Calculated properties

| Formula | Space group | Case | Method | Remark | top zone-centre optical mode [cm⁻¹] |
|---|---|---|---|---|---|
| Hg4MgSe2Te3 | R3m | - | MACE-MPA-0 (machine-learned potential) | without LO-TO splitting | 241 |
| Al6Ga2Rh | P-62m | - | HSE06 | without LO-TO splitting | 314 |
| Bi2In3P | P4/mmm | - | MACE-MPA-0 (machine-learned potential) | doubtful: it relaxed to a cell whose proportions differ from the given one's by over 8%; without LO-TO splitting | 106 |
| O15SrV10 | Cmce | +2% uniaxial strain along [010] | r²SCAN | doubtful; without LO-TO splitting | 612 |